Calculated properties

the gas-phase dissociative electron attachment e⁻ + ZrH(NHMe)3 → ZrH(NHMe)2⁻ + NHMe by CCSD(T)//ωB97X-D3(BJ) (remark: not checked against measurements) → thermodynamic threshold energy at 0 K 3.80 eV